DFT results

SiH2I2 adsorbate on a clean GaAs(110) substrate (coverage 0.74 per nm², reacted: split into SiH2I (on As) and I (on Ga), 1 I-Si bond opened) was studied in ωB97M-V//r²SCAN+rVV10 (remark: the same calculation in r2SCAN+rVV10 missed its lab check; other products may be lower), where its reactive chemisorption energy, gas-phase reference (negative = exothermic) equals -1.81 eV.
Within RPBE-D3//r²SCAN+rVV10, MoCl5 adsorbed on hydroxylated β-Ga2O3(010) with 5.8 terminal OH and 5.8 bridging OH per nm² (coverage 0.73 per nm², reacted: MoOCl5 (with O from the surface, on Ga)) (remark: not checked against measurements; other products may be lower) is found to have a reactive chemisorption energy, gas-phase reference (negative = exothermic) of -2.45 eV.